First-principles data

Formula & System & Theory & Remark & Hirshfeld magnetic moment of Li [Bohr magnetons] & Total spin moment of the cell [Bohr magnetons] \\
\hline
one Li atom on free-standing monolayer 1H-MoS$_2$ with O substituting both S atoms of one column & at its adsorption site & r²SCAN+rVV10 & the spin state depends on the k-mesh & 0.00 & 1 \\
one Li adatom on unsupported graphene with a double vacancy whose 4 dangling bonds are each capped by one H & at its adsorption site & r²SCAN+rVV10 & the spin state depends on the k-mesh & 0.00 & 0 \\
lone Li atom on a substrate-free pristine 1T-HfSe$_2$ single layer & at its adsorption site & r²SCAN+rVV10 & the spin state depends on the k-mesh & 0.00 & 1 \\